Calculations on a LaNiO₃/t-KNbO₃ (P4mm)/LaNiO₃ (001) junction with LaO-terminated electrodes at zero bias (short circuit) (17 cation planes thick, ending in NbO2, cubic perovskite LaNiO3 strained to fit the film, started as one domain, polarity named as it started, at the interface that the polarization points toward) with r2SCAN+rVV10 (remark: not checked against measurements; the film split into two opposed domains, so its polarization and field are only means) yield a density of atomic contacts across the interface between film-side Nb and electrode-side La of 25.4 per nm², a shortest Nb(film)–La(electrode) distance of 3.60 Å, a mean contact distance d(Nb_film–La_electrode) of 3.60 Å, a density of atomic contacts across the interface between film-side K and electrode-side La of 6.3 per nm², a shortest K(film)–La(electrode) distance of 4.25 Å and a mean contact distance d(K_film–La_electrode) of 4.25 Å.